First-principles data

| formula | space group | theory | permittivity at 633 nm (ε1) | permittivity at 633 nm (ε2) |
|---|---|---|---|---|
| orthorhombic CaIr2Al3 intermetallic | Cmcm, orthorhombic | r2SCAN | -6.3 | 10 |
| orthorhombic HfTiFe intermetallic | Imma, orthorhombic | r2SCAN | 0.96 | 29 |
| RuRh5Al6 | Immm | r2SCAN | 2.4 | 17 |
| orthorhombic ScHf2Zr7 intermetallic | Immm, orthorhombic | r2SCAN | -0.95 | 24 |
| orthorhombic Ca3MgPt3 intermetallic | Cmcm, orthorhombic | r2SCAN | -3.3 | 11 |
| monoclinic Sc6GeTe5 | C2/m, monoclinic | r2SCAN | 6.8 | 5.7 |
| cubic Sc2PdPt intermetallic | Fm-3m, cubic | r2SCAN | -5.8 | 6.4 |
| tetragonal NiAuZn2 intermetallic | I4/mmm, tetragonal | r2SCAN | -5.1 | 13 |
| orthorhombic MgCuIn2 intermetallic | Cmcm, orthorhombic | r2SCAN | -16 | 32 |
| rhombohedral scandium copper silicide (ScCu4Si2) | R-3m, rhombohedral | r2SCAN | -6.1 | 7.4 |
| orthorhombic yttrium nickel silicide (Y2NiSi3) | Fmmm, orthorhombic | r2SCAN | 4.0 | 19 |
| rhombohedral Y3ZrNi8 intermetallic | R3m, rhombohedral | r2SCAN | -14 | 27 |
| CaMg2Pt | Cmcm | r2SCAN | -11 | 10 |
| hexagonal hafnium zinc arsenide (Hf6ZnAs2) | P-62m, hexagonal | r2SCAN | 1.8 | 27 |
| hexagonal Hf4Al3 intermetallic | P6/mmm, hexagonal | r2SCAN | -4.7 | 30 |
| orthorhombic TaNb2Mo2 intermetallic | Cmcm, orthorhombic | r2SCAN | -4.3 | 24 |